{"compound": "In1 Mg1 O4 V1", "space_group": "P4122, tetragonal", "system": "temperature: 600 K", "method": "r2SCAN+U", "lattice thermal conductivity (κl) along [100] [W/m·K]": 7.8, "lattice contribution to the b-axis thermal conductivity [W/m·K]": 7.8, "c-axis lattice thermal conductivity [W/m·K]": 8.3}
{"compound": "LaCuZnP2", "space_group": "P3m1", "system": "at 600 K", "method": "DFT (r2SCAN)", "lattice thermal conductivity (κl) along [100] [W/m·K]": 2.8, "lattice contribution to the b-axis thermal conductivity [W/m·K]": 2.8, "c-axis lattice thermal conductivity [W/m·K]": 1.3}
{"compound": "Sn3GeO8", "space_group": "Immm", "system": "at 600 K", "method": "DFT (r2SCAN)", "lattice thermal conductivity (kL) [W/m·K]": 12, "isotopically pure κph [W/m·K]": 12, "κL at 100 nm grain size [W/m·K]": 8.5, "phonon thermal diffusivity Dph [mm²/s]": 3.6, "CV per unit volume [MJ/(m³ K)]": 3.32, "heat-capacity-weighted relative anharmonic linewidth (% of phonon frequency)": 2.5}
{"compound": "B1 Bi1 S4 Sn1", "space_group": "P21, monoclinic", "system": "temperature: 300 K", "method": "r2SCAN+rVV10", "lattice thermal conductivity (κl) along [100] [W/m·K]": 0.63, "lattice contribution to the b-axis thermal conductivity [W/m·K]": 1.3, "c-axis lattice thermal conductivity [W/m·K]": 0.49}